Computed values

Within r²SCAN+rVV10, an Ag3CuIn4Te8(101) slab (P-4, tetragonal) (terminated by Ag over Ag and 2 Te, from the bulk band edges) is found to have an electron affinity of 4.55 eV.